First-principles data

[r²SCAN+rVV10 on rescaled r²SCAN geometries] cubic trinickel aluminide (No. 221), bromine at an interstitial site, minimum-energy Br site, 6 Ni in the coordination shell, Ni dislodged from host lattice sites, Br₂ as source gas (remark: not checked against measurements; run without spin, though r2SCAN would give the crystal moments; the small cell strains the interstitial, raising its energy): heat of solution without zero-point correction = 5.70 eV, solution energy including r2SCAN zero-point energy = 5.74 eV
[r²SCAN+rVV10 on r²SCAN geometries] an extra Y atom in amorphous silicon oxycarbide with 9% C and no H, charge +3, Fermi level at mid-gap, mean over cells' lowest sites (remark: not checked against measurements; the glass is a bond-switching model): solution energy relative to bulk Y = -0.33 eV, insertion energy relative to an isolated Y atom = -4.66 eV
[DFT-r2SCAN] ScAl (Pm-3m), Mn on Sc's site (remark: not checked against measurements): solution energy of Mn relative to bulk Mn and bulk Sc = 0.70 eV
[RPBE on rescaled r²SCAN geometries] hexagonal niobium diboride (No. 191), one O atom captured by the Nb monovacancy, O uptake from H₂O with H₂ evolution, at a site bordered by 2 B, counting the cost of creating the vacancy by moving one Nb to its elemental phase (remark: not checked against measurements; the real crystal is probably full of vacancies, unlike this ideal one): heat of solution without zero-point correction = 4.51 eV, solution energy including r2SCAN zero-point energy = 4.34 eV